DFT results

[GGA-PBEsol] MgAlGaSe4 [P222, No. 16], superlattice period 3 + 3: enthalpy of formation = -0.84 eV atom⁻¹
[optB88-vdW] NbPtGe [Pnma, No. 62]: density of states N(E) averaged over approximately EF ± 0.4 eV = 0.607 states/eV per atom
[DFT-LDA] Ta2WFe [P4/mmm, No. 123]: magnetic moment per atom = 0.12 μ_B/atom
[EAM (force field)] Ti4Cu3Ni3 [Cmmm, No. 65], superlattice period 1 + 1 (remark: doubtful: it relaxed to a cell whose proportions differ from the given one's by over 8%): Hill shear modulus = 36.52 GPa, Hill Young's modulus EH = 99.42 GPa, Poisson's ratio (Voigt–Reuss–Hill average) = 0.361, vL (polycrystal) = 5.011 km s⁻¹, transverse elastic wave velocity in the polycrystal = 2.337 km s⁻¹, Debye temperature from elastic constants = 326.2 K
[r²SCAN] BaPdAgBiSb [P4/nmm, No. 129], superlattice period 1 + 1: density of states N(E) averaged over approximately EF ± 0.4 eV = 0.370 states/eV per atom
[GGA-PBEsol] YSi3 [Cmcm, No. 63]: volume = 18.4 Å^3/atom
[WC] Co2Ag [I4/mmm, No. 139]: volume = 12.7 Å^3/atom
[PBEsol+DMFT] Hf2ZrTiN2 [Pm], 1 + 1 superlattice: computed E_gap = 0.00 eV
[GGA-PBEsol] BaCrNiAs2 [I-4m2, No. 119]: enthalpy of formation = -0.64 eV atom⁻¹
[GGA-PBEsol] UCo2Pt2Sn [P-4m2, No. 115], superlattice period 2 + 2 (remark: doubtful): density of states N(E) averaged over approximately EF ± 0.4 eV = 1.395 states/eV per atom, spin polarisation near the Fermi level = -51.91 %, maximum spin magnetic moment on a single atom = 1.351 Bohr magnetons
[HISS] Li2GeTe3 [Imm2, No. 44]: computed E_gap = 0.88 eV
[MN15-L] BaSrMgZnSi2 [Pmm2, No. 25], superlattice period 1 + 1: computed E_gap = 0.00 eV
[GGA-PBEsol] Ti2In2N [R-3m, No. 166]: enthalpy of formation = -0.94 eV atom⁻¹
[r²SCAN] Cu3Ag3In2 [R-3m], 1 + 1 superlattice: enthalpy of formation = 0.06 eV atom⁻¹
[PET-OMAD-S (machine-learned potential)] TiHfCN [C2/m]: volume = 10.7 Å^3/atom
[r²SCAN] Pt2SnGeO2 [Pc, No. 7], superlattice period 1 + 1: enthalpy of formation = -0.82 eV atom⁻¹
[HSE] Cd2SiGeN4 [P2221], 2 + 2 superlattice: Ge–neighbour distance averaged over the 4 closest atoms = 1.853 angstrom
[r²SCAN] CoPdSi2 [Pmn21, No. 31], superlattice period 2 + 2: enthalpy of formation = -0.45 eV atom⁻¹
[PET-OMat-S (machine-learned potential)] Zn2SnPbPBi2Sb [P1, No. 1], superlattice period 1 + 1: volume = 32.3 Å^3/atom
[HSE] nickel monoboride [Cmcm, No. 63]: bulk modulus = 281 GPa
[r2SCAN+SOC] TaZn3 [P-6m2, No. 187]: computed E_gap = 0.00 eV
[GGA-PBEsol] Nb2Cr3Co [R-3m]: volume = 13.1 Å^3/atom
[r²SCAN] In2GaAlSb2As2 [Cm, No. 8], superlattice period 2 + 2: Sb–neighbour distance averaged over the 4 closest atoms = 2.732 angstrom, As–neighbour distance averaged over the 4 closest atoms = 2.577 angstrom
[GGA-PBEsol] MnRuAs2P2 [P2/m, No. 10], superlattice period 1 + 1: enthalpy of formation = -0.44 eV atom⁻¹